r2SCAN run on S at the Σ5 (310)[001] symmetric tilt grain boundary in fcc Cu, substituting on the most compressed Cu site, one solute atom per 0.81 nm² (remark: this method missed its lab check) finished: segregation energy ΔE_seg from a bulk Cu substitutional site (negative if bound) = -0.88 eV
r2SCAN run on manganese at the coincidence-lattice interface between the (001) faces of Cu and TiN, Cu-site substitutional solute 1.0 Å off the interface plane, 1 solute per 0.83 nm², 13:9 surface-cell ratio, 33.7° in-plane rotation, TiN under 1.5% and 1.5% strain (remark: not checked against measurements; an idealized interface, with no sites tried inside the TiN) finished: segregation energy ΔE_seg from a bulk Cu substitutional site (negative if bound) = -0.19 eV
r2SCAN run on Sn at the coincidence interface of Cu(111) with N-terminated WC-type TaN(0001), one solute atom per 0.66 nm², matched at 4:3 surface cells, rotated by 30°, TaN strained by -0.6% and -0.6% (remark: not checked against measurements; an idealized interface, with no sites tried inside the TaN) finished: min E_seg vs. substitutional solute in bulk Cu (E_seg < 0: segregation favored) = 0.07 eV
PBEsol run on Ti solute atom at a CSL interface of Cu(111) and Ru(0001), one solute per 0.72 nm² of interface, lattice-matched at 13:12 surface cells with a 16.1° twist, mismatch strain of -2.7% and -2.7% taken up by Ru (remark: not checked against measurements; an idealized interface, with no sites tried inside the Ru) finished: min E_seg vs. substitutional solute in bulk Cu (E_seg < 0: segregation favored) = -0.96 eV